Crystal, Case, Theory, Remark, Result
CH2NH(a) → CH2N(a) + H(a) on RhAl(110)-Al/Rh, -, harmonic transition-state theory on r2SCAN+rVV10//rev-vdW-DF2, the same calculation in rev-vdW-DF2 missed its lab check on barriers, "log10 of the forward rate constant in s⁻¹ (200 °C) 6.1; log10 of the forward rate constant in s⁻¹ (300 °C) 7.4; log10 of the forward rate constant in s⁻¹ (400 °C) 8.3; log10 of the backward rate constant in s⁻¹ (300 °C, per site at unit coverages) 2.0; log10 of the reaction probability per collision from the gas (300 °C) 0.0"
surface decomposition of Al(CH3)Cl* to Al(CH3)* + Cl* on the Al termination of Al3Ta(110), -, harmonic transition-state theory on r2SCAN+rVV10//rev-vdW-DF2, the same calculation in rev-vdW-DF2 missed its lab check on barriers, "log10 of the forward rate constant in s⁻¹ (200 °C) 7.8; log10 of the forward rate constant in s⁻¹ (300 °C) 8.9; log10 of the forward rate constant in s⁻¹ (400 °C) 9.7; log10 of the backward rate constant in s⁻¹ (300 °C, per site at unit coverages) 13.1"
dissociation of SiN(C(CH3)(NCH3))(CH3)* into Me-amd* and Si* on the Ru(10-15) surface, "Me-amd: N,N'-dimethylacetamidinate", harmonic transition-state theory on r2SCAN+rVV10//rev-vdW-DF2, the same calculation in rev-vdW-DF2 missed its lab check on barriers, "log10 of the forward rate constant in s⁻¹ (200 °C) 7.3; log10 of the forward rate constant in s⁻¹ (300 °C) 8.2; log10 of the forward rate constant in s⁻¹ (400 °C) 8.9; log10 of the backward rate constant in s⁻¹ (300 °C, per site at unit coverages) 3.1"
CH3C(CH)O(a) → CH3CCH(a) + O(a) on TiN(100)-N/Ti, -, harmonic transition-state theory on RPBE//rev-vdW-DF2, -, "log10 of the forward rate constant in s⁻¹ (200 °C) -0.9; log10 of the forward rate constant in s⁻¹ (300 °C) 1.7; log10 of the forward rate constant in s⁻¹ (400 °C) 3.6; log10 of the backward rate constant in s⁻¹ (300 °C, per site at unit coverages) 10.6"
the reaction Mo(NH3)(CO)4* → Mo(NH3)(CO)3* + CO* on Mo/N-terminated β-Mo2N(001), -, harmonic transition-state theory on optB88-vdW//rev-vdW-DF2, "the same calculation in rev-vdW-DF2 missed its lab check on barriers; only an estimate, as no saddle converged", "log10 of the forward rate constant in s⁻¹ (200 °C) 8.5; log10 of the forward rate constant in s⁻¹ (300 °C) 9.1; log10 of the forward rate constant in s⁻¹ (400 °C) 9.6; log10 of the backward rate constant in s⁻¹ (300 °C, per site at unit coverages) 8.2"
the reaction Nb(CH2)* → Nb* + CH2* on Si-terminated NbSi2(10-12), -, harmonic transition-state theory on optB88-vdW//rev-vdW-DF2, the same calculation in rev-vdW-DF2 missed its lab check on barriers, log10 of the forward rate constant in s⁻¹ (200 °C) 5.2; log10 of the forward rate constant in s⁻¹ (300 °C) 6.6; log10 of the forward rate constant in s⁻¹ (400 °C) 7.5
"H-transfer step from adsorbed CH3CH2CH2CH2 to the Rh(111) surface, CH3CH2CH2CH2* → CH3CH2CHCH2* + H*", -, harmonic transition-state theory on RPBE//rev-vdW-DF2, -, "log10 of the forward rate constant in s⁻¹ (200 °C) 9.0; log10 of the forward rate constant in s⁻¹ (300 °C) 9.7; log10 of the forward rate constant in s⁻¹ (400 °C) 10.2; log10 of the backward rate constant in s⁻¹ (300 °C, per site at unit coverages) 7.6"
surface decomposition of NH3* to NH2* + H* on the Al termination of RuAl(100), -, harmonic transition-state theory on optB88-vdW//rev-vdW-DF2, the same calculation in rev-vdW-DF2 missed its lab check on barriers, "log10 of the forward rate constant in s⁻¹ (200 °C) 3.4; log10 of the forward rate constant in s⁻¹ (300 °C) 5.0; log10 of the forward rate constant in s⁻¹ (400 °C) 6.1; log10 of the backward rate constant in s⁻¹ (300 °C, per site at unit coverages) 0.4; log10 of the reaction probability per collision from the gas (300 °C) -2.9"
the reaction (Cp)* + O* → cyclo[CCHCHCHCH]* + OH* on Ni(111), -, harmonic transition-state theory on RPBE//rev-vdW-DF2, -, "log10 of the forward rate constant in s⁻¹ (200 °C, per site at unit coverages) -2.5; log10 of the forward rate constant in s⁻¹ (300 °C, per site at unit coverages) 0.2; log10 of the forward rate constant in s⁻¹ (400 °C, per site at unit coverages) 2.2; log10 of the backward rate constant in s⁻¹ (300 °C, per site at unit coverages) 7.8"
reaction HiPr-amd* → iPr-amd* + H* on Ni-terminated δ-Ni2Si(100) (axes b < a < c), "HiPr-amd: N,N'-diisopropylacetamidine, iPr-amd: N,N'-diisopropylacetamidinate", harmonic transition-state theory on RPBE//rev-vdW-DF2, -, "log10 of the forward rate constant in s⁻¹ (200 °C) 3.6; log10 of the forward rate constant in s⁻¹ (300 °C) 5.4; log10 of the forward rate constant in s⁻¹ (400 °C) 6.6; log10 of the backward rate constant in s⁻¹ (300 °C, per site at unit coverages) 5.6; log10 of the reaction probability per collision from the gas (300 °C) -12.9"
the reaction Ta(NH2)Cl* → Ta(HCl)(NH)* on N-terminated ε-TaN(10-11), -, harmonic transition-state theory on optB88-vdW//rev-vdW-DF2, the same calculation in rev-vdW-DF2 missed its lab check on barriers, log10 of the forward rate constant in s⁻¹ (200 °C) -16.5; log10 of the forward rate constant in s⁻¹ (300 °C) -11.1; log10 of the forward rate constant in s⁻¹ (400 °C) -7.4; log10 of the backward rate constant in s⁻¹ (300 °C) 8.1
"H-transfer step from adsorbed NH2NH to the Mo(321) surface, NH2NH* → NH2N* + H*", -, harmonic transition-state theory on optB88-vdW//rev-vdW-DF2, the same calculation in rev-vdW-DF2 missed its lab check on barriers, "log10 of the forward rate constant in s⁻¹ (200 °C) 5.1; log10 of the forward rate constant in s⁻¹ (300 °C) 6.5; log10 of the forward rate constant in s⁻¹ (400 °C) 7.6; log10 of the backward rate constant in s⁻¹ (300 °C, per site at unit coverages) -0.3"
reaction Al(CH3CH(CH2)CH3)(CH3CH(CH3)O)* → Al(CH3CH(CH2)CH3)* + CH3CH(CH3)O* on Al-terminated γ-TiAl(110), -, harmonic transition-state theory on r2SCAN+rVV10//rev-vdW-DF2, the same calculation in rev-vdW-DF2 missed its lab check on barriers; the slab's lower magnetic state isn't used, "log10 of the forward rate constant in s⁻¹ (200 °C) 5.1; log10 of the forward rate constant in s⁻¹ (300 °C) 6.3; log10 of the forward rate constant in s⁻¹ (400 °C) 7.2; log10 of the backward rate constant in s⁻¹ (300 °C, per site at unit coverages) 7.8"
the reaction SiF* + H* → HF* + Si* on Si-terminated C49-TiSi2(021) (axes a < c < b), -, harmonic transition-state theory on optB88-vdW//rev-vdW-DF2, the same calculation in rev-vdW-DF2 missed its lab check on barriers, "log10 of the forward rate constant in s⁻¹ (200 °C, per site at unit coverages) -9.2; log10 of the forward rate constant in s⁻¹ (300 °C, per site at unit coverages) -5.3; log10 of the forward rate constant in s⁻¹ (400 °C, per site at unit coverages) -2.5; log10 of the backward rate constant in s⁻¹ (300 °C, per site at unit coverages) 8.1"
SiF2N(CH3)2* → SiFN(CH3)2* + F* on the Si-terminated tetragonal MoSi2(112) surface, -, harmonic transition-state theory on r2SCAN+rVV10//rev-vdW-DF2, the same calculation in rev-vdW-DF2 missed its lab check on barriers, log10 of the forward rate constant in s⁻¹ (200 °C) 4.2; log10 of the forward rate constant in s⁻¹ (300 °C) 5.7; log10 of the forward rate constant in s⁻¹ (400 °C) 6.8
the reaction Al(CH3)BrCl* → Al(CH3)Br* + Cl* on Al/Sc-terminated Al3Sc(111), -, harmonic transition-state theory on rev-vdW-DF2, this method missed its lab check on barriers, "log10 of the forward rate constant in s⁻¹ (200 °C) 10.9; log10 of the forward rate constant in s⁻¹ (300 °C) 11.2; log10 of the forward rate constant in s⁻¹ (400 °C) 11.3; log10 of the backward rate constant in s⁻¹ (300 °C, per site at unit coverages) 9.9; log10 of the reaction probability per collision from the gas (300 °C) 0.0"
the reaction SiH2F2* → SiH2F* + F* on Co/Si-terminated CoSi(100), -, harmonic transition-state theory on rev-vdW-DF2, this method missed its lab check on barriers; it probably has a faster way to split, "log10 of the forward rate constant in s⁻¹ (200 °C) 7.3; log10 of the forward rate constant in s⁻¹ (300 °C) 8.2; log10 of the forward rate constant in s⁻¹ (400 °C) 8.8; log10 of the backward rate constant in s⁻¹ (300 °C, per site at unit coverages) 9.5; log10 of the reaction probability per collision from the gas (300 °C) 0.0"
CH3CH* → CH2CH* + H* on the Si-terminated tetragonal WSi2(112) surface, -, harmonic transition-state theory on RPBE//rev-vdW-DF2, the surface itself rearranges, log10 of the forward rate constant in s⁻¹ (200 °C) 1.7; log10 of the forward rate constant in s⁻¹ (300 °C) 3.6; log10 of the forward rate constant in s⁻¹ (400 °C) 5.0
the reaction CH3N(CH3)CH2CHN(CH)CH3* → CH3N(CH3)CH2CHN(C)CH3* + H* on Al/Co-terminated CoAl(110), -, harmonic transition-state theory on rev-vdW-DF2, this method missed its lab check on barriers, "log10 of the forward rate constant in s⁻¹ (200 °C) 10.2; log10 of the forward rate constant in s⁻¹ (300 °C) 10.8; log10 of the forward rate constant in s⁻¹ (400 °C) 11.2; log10 of the backward rate constant in s⁻¹ (300 °C, per site at unit coverages) 4.7"
titanium–ligand bond scission Ti(N(CH3)2)* → Ti* + N(CH3)2* on Si/Ti-terminated Ti5Si3(0001), -, harmonic transition-state theory on RPBE//rev-vdW-DF2, the program warned about an electronic state; its magnetic state may differ from rev-vdW-DF2's, log10 of the forward rate constant in s⁻¹ (200 °C) 6.5; log10 of the forward rate constant in s⁻¹ (300 °C) 7.6; log10 of the forward rate constant in s⁻¹ (400 °C) 8.4
reaction Hf(N(CH3)2)2N* → Hf(N(CH3)2)N* + N(CH3)2* on Hf/N-terminated HfN(100), -, harmonic transition-state theory on optB88-vdW//rev-vdW-DF2, the same calculation in rev-vdW-DF2 missed its lab check on barriers; the saddle has no imaginary mode on a rigid slab; the program warned about an electronic state, log10 of the forward rate constant in s⁻¹ (200 °C) -1.5; log10 of the forward rate constant in s⁻¹ (300 °C) 1.0; log10 of the forward rate constant in s⁻¹ (400 °C) 2.8
the reaction WO2Br2* → WOBr2* + O* on W(110), -, harmonic transition-state theory on r2SCAN+rVV10//rev-vdW-DF2, "the same calculation in rev-vdW-DF2 missed its lab check on barriers; a bond is so stretched that an adsorbate may be little more than its pieces; the barrier may be far too high, as the path may not begin at the reactant's lowest pose; no saddle, as the path falls straight to the products; further bonds break past the saddle", log10 of the forward rate constant in s⁻¹ (200 °C) 7.2; log10 of the forward rate constant in s⁻¹ (300 °C) 8.2; log10 of the forward rate constant in s⁻¹ (400 °C) 8.8
the reaction HCN* → CH* + N* on Si-terminated NiSi2(111), -, harmonic transition-state theory on optB88-vdW//rev-vdW-DF2, "the same calculation in rev-vdW-DF2 missed its lab check on barriers; only an estimate, as no saddle converged", "log10 of the forward rate constant in s⁻¹ (200 °C) -8.9; log10 of the forward rate constant in s⁻¹ (300 °C) -5.1; log10 of the forward rate constant in s⁻¹ (400 °C) -2.4; log10 of the backward rate constant in s⁻¹ (300 °C, per site at unit coverages) 1.6; log10 of the reaction probability per collision from the gas (300 °C) -14.7"
formation of Al(CH3CH(CH2)CH3)F* and CH3CH(CH2)CH3* from Al(CH3CH(CH2)CH3)2F* on the Al3Ti(110) slab terminated by Al atoms, -, harmonic transition-state theory on optB88-vdW//rev-vdW-DF2, the same calculation in rev-vdW-DF2 missed its lab check on barriers, "log10 of the forward rate constant in s⁻¹ (200 °C) 9.5; log10 of the forward rate constant in s⁻¹ (300 °C) 9.9; log10 of the forward rate constant in s⁻¹ (400 °C) 10.2; log10 of the backward rate constant in s⁻¹ (300 °C, per site at unit coverages) 8.5; log10 of the reaction probability per collision from the gas (300 °C) 0.0"
SiCl2N(CH3)2(ads) → SiClN(CH3)2(ads) + Cl(ads) on Si-terminated IrSi(011) (axes b < a < c), -, harmonic transition-state theory on optB88-vdW//rev-vdW-DF2, the same calculation in rev-vdW-DF2 missed its lab check on barriers, "log10 of the forward rate constant in s⁻¹ (200 °C) 9.3; log10 of the forward rate constant in s⁻¹ (300 °C) 9.9; log10 of the forward rate constant in s⁻¹ (400 °C) 10.3; log10 of the backward rate constant in s⁻¹ (300 °C, per site at unit coverages) 5.4"
the reaction SiHOC(CH3)(CHC(CH3)(O))* → acac* + SiH* on Ni/Si-terminated NiSi(111), acac: acetylacetonate, harmonic transition-state theory on rev-vdW-DF2, this method missed its lab check on barriers, "log10 of the forward rate constant in s⁻¹ (200 °C) 7.6; log10 of the forward rate constant in s⁻¹ (300 °C) 8.5; log10 of the forward rate constant in s⁻¹ (400 °C) 9.2; log10 of the backward rate constant in s⁻¹ (300 °C, per site at unit coverages) 2.5"
reaction NH* → H* + N* on Si-terminated ZrSi2(021) (axes c < a < b), -, harmonic transition-state theory on r2SCAN+rVV10//rev-vdW-DF2, the same calculation in rev-vdW-DF2 missed its lab check on barriers, "log10 of the forward rate constant in s⁻¹ (200 °C) -1.6; log10 of the forward rate constant in s⁻¹ (300 °C) 1.0; log10 of the forward rate constant in s⁻¹ (400 °C) 2.9; log10 of the backward rate constant in s⁻¹ (300 °C, per site at unit coverages) 0.3"
reaction Si2H6* → 2 SiH3* on Sc/Si-terminated ScSi(010) (axes c < a < b), -, harmonic transition-state theory on r2SCAN+rVV10//rev-vdW-DF2, "the same calculation in rev-vdW-DF2 missed its lab check on barriers; the barrier may be too low, as DFT didn't follow the whole path; an earlier saddle may be higher; the saddle is mainly another motion than the bond's breaking", "log10 of the forward rate constant in s⁻¹ (200 °C) 7.0; log10 of the forward rate constant in s⁻¹ (300 °C) 8.1; log10 of the forward rate constant in s⁻¹ (400 °C) 8.9; log10 of the backward rate constant in s⁻¹ (300 °C, per site at unit coverages) 5.0; log10 of the reaction probability per collision from the gas (300 °C) 0.0"
the reaction H2O* → OH* + H* on Si-terminated PtSi(011) (axes b < a < c), -, harmonic transition-state theory on optB88-vdW//rev-vdW-DF2, the same calculation in rev-vdW-DF2 missed its lab check on barriers, "log10 of the forward rate constant in s⁻¹ (200 °C) 10.2; log10 of the forward rate constant in s⁻¹ (300 °C) 10.6; log10 of the forward rate constant in s⁻¹ (400 °C) 10.8; log10 of the backward rate constant in s⁻¹ (300 °C, per site at unit coverages) -4.5; log10 of the reaction probability per collision from the gas (300 °C) -1.0"